gaseous WOCl4(PMe3), name: tetrachlorooxo(trimethylphosphine)tungsten by ωB97M-V without VV10//ωB97X-D3(BJ) (remark: not checked against measurements) -> static isotropic electronic polarizability α_iso 25.3 Å^3
gaseous HfCl3(NCO), name: trichloro(isocyanato)hafnium by ωB97M-V without VV10//ωB97X-D3(BJ) (remark: not checked against measurements) -> static isotropic electronic polarizability α_iso 15.4 Å^3
gaseous GeMe2I, name: iododimethylgermanium by ωB97M-V without VV10//ωB97X-D3(BJ) (remark: not checked against measurements) -> static isotropic electronic polarizability α_iso 14.6 Å^3
gaseous Te(vinyl), name: vinyltellurium by ωB97M-V without VV10//ωB97X-D3(BJ) (remark: not checked against measurements) -> static isotropic electronic polarizability α_iso 10.1 Å^3
gaseous Ru(chd)(CO)2, name: dicarbonyl(1,3-cyclohexadiene)ruthenium by ωB97M-V without VV10//ωB97X-D3(BJ) (remark: not checked against measurements) -> static isotropic electronic polarizability α_iso 19.5 Å^3
gaseous HfF4(SMe2), name: (dimethyl sulfide)tetrafluorohafnium by ωB97M-V without VV10//ωB97X-D3(BJ) (remark: not checked against measurements) -> static isotropic electronic polarizability α_iso 12.2 Å^3
gaseous Cu(OAc), name: (acetato)copper by ωB97M-V without VV10//ωB97X-D3(BJ) (remark: not checked against measurements) -> static isotropic electronic polarizability α_iso 7.58 Å^3
gaseous SnBr2, name: tin dibromide by ωB97M-V without VV10//ωB97X-D3(BJ) (remark: not checked against measurements) -> static isotropic electronic polarizability α_iso 13.0 Å^3
gaseous Hf(OiPr)2, name: diisopropoxohafnium by ωB97M-V without VV10//ωB97X-D3(BJ) (remark: not checked against measurements) -> static isotropic electronic polarizability α_iso 23.5 Å^3
gaseous Ru(CO)(PMe3), name: carbonyl(trimethylphosphine)ruthenium by ωB97M-V without VV10//ωB97X-D3(BJ) (remark: not checked against measurements; a ground state's spin is unsure) -> static isotropic electronic polarizability α_iso 19.3 Å^3
gaseous POI2, name: diiodooxophosphorus by ωB97M-V without VV10//ωB97X-D3(BJ) (remark: not checked against measurements) -> static isotropic electronic polarizability α_iso 15.5 Å^3
gaseous Ge(iPr)Cl3, name: trichloro(isopropyl)germane by ωB97M-V without VV10//ωB97X-D3(BJ) (remark: not checked against measurements) -> static isotropic electronic polarizability α_iso 16.1 Å^3
gaseous SiH(NHtBu)2, name: bis(tert-butylamido)hydridosilicon by ωB97M-V without VV10//ωB97X-D3(BJ) (remark: not checked against measurements) -> static isotropic electronic polarizability α_iso 22.4 Å^3
gaseous SnHEt2, name: diethylhydridotin by ωB97M-V without VV10//ωB97X-D3(BJ) (remark: not checked against measurements) -> static isotropic electronic polarizability α_iso 14.6 Å^3
gaseous AlCl2(NiPr2), name: dichloro(diisopropylamido)aluminium by ωB97M-V without VV10//ωB97X-D3(BJ) (remark: not checked against measurements) -> static isotropic electronic polarizability α_iso 19.7 Å^3
gaseous SiH3OO, name: silylperoxyl radical by ωB97M-V without VV10//ωB97X-D3(BJ) (remark: not checked against measurements) -> static isotropic electronic polarizability α_iso 5.46 Å^3
gaseous ScCl3, name: scandium trichloride by ωB97M-V without VV10//ωB97X-D3(BJ) (remark: not checked against measurements) -> static isotropic electronic polarizability α_iso 11.2 Å^3
gaseous VCl2, name: vanadium dichloride by ωB97M-V without VV10//ωB97X-D3(BJ) (remark: not checked against measurements) -> static isotropic electronic polarizability α_iso 8.92 Å^3
gaseous [GaF3]2, name: gallium trifluoride dimer by ωB97M-V without VV10//ωB97X-D3(BJ) (remark: not checked against measurements) -> static isotropic electronic polarizability α_iso 7.01 Å^3
gaseous TeO2F, name: fluorodioxotellurium by ωB97M-V without VV10//ωB97X-D3(BJ) (remark: not checked against measurements) -> static isotropic electronic polarizability α_iso 6.42 Å^3
gaseous WCl2Br2, name: dibromodichlorotungsten by ωB97M-V without VV10//ωB97X-D3(BJ) (remark: not checked against measurements) -> static isotropic electronic polarizability α_iso 17.7 Å^3
gaseous SiF3(OAc), name: (acetato)trifluorosilane by ωB97M-V without VV10//ωB97X-D3(BJ) (remark: not checked against measurements) -> static isotropic electronic polarizability α_iso 7.69 Å^3
gaseous W(OMe)3, name: trimethoxotungsten by ωB97M-V without VV10//ωB97X-D3(BJ) (remark: not checked against measurements) -> static isotropic electronic polarizability α_iso 16.2 Å^3
gaseous Fe(OAc)2, name: bis(acetato)iron by ωB97M-V without VV10//ωB97X-D3(BJ) (remark: not checked against measurements) -> static isotropic electronic polarizability α_iso 12.3 Å^3